orthorhombic TiNbF8 in Cmmm by r2SCAN -> density 3.80 g/cm³, energy above competing phases 40 meV/atom, cohesive energy 5.24 eV/atom
hexagonal Ta4B15 in P-6m2 by r2SCAN -> density 9.30 g/cm³, energy above competing phases 158 meV/atom, cohesive energy 6.91 eV/atom, states at Fermi level 0.19 per eV per atom
monoclinic KTaCl6 in C2/c by r2SCAN+rVV10 -> density 3.46 g/cm³, energy above competing phases -29 meV/atom, cohesive energy 4.01 eV/atom
monoclinic Ni9O10 in C2/m by r2SCAN+U -> density 6.39 g/cm³, states at Fermi level 0.23 per eV per atom
orthorhombic KGeBr3 in Cmc2_1 by r2SCAN+rVV10 -> density 3.88 g/cm³, cohesive energy 3.03 eV/atom
tetragonal La5NiPb2 in I4/mcm by r2SCAN -> density 7.52 g/cm³, cohesive energy 4.26 eV/atom, states at Fermi level 0.58 per eV per atom
hexagonal SmMnO3 in P6_3cm by r2SCAN+U -> density 6.40 g/cm³, energy above competing phases 45 meV/atom
CaMgO2 in R-3m by r2SCAN+rVV10 -> density 3.51 g/cm³, energy above competing phases 92 meV/atom, cohesive energy 5.49 eV/atom
Cs3FeO3 in C2/m by r2SCAN+rVV10 -> density 5.25 g/cm³, cohesive energy 3.88 eV/atom
tetragonal Rb2KMnCl5 in P4/mmm by r2SCAN+rVV10 -> density 2.75 g/cm³, energy above competing phases 23 meV/atom, cohesive energy 3.50 eV/atom
tetragonal TbPd2Cd4 in I4/mmm by r2SCAN -> density 9.82 g/cm³, energy above competing phases 129 meV/atom, states at Fermi level 0.44 per eV per atom
tetragonal KTcO2F in P4/mmm by r2SCAN -> density 4.85 g/cm³, energy above competing phases 162 meV/atom, cohesive energy 4.74 eV/atom, states at Fermi level 0.21 per eV per atom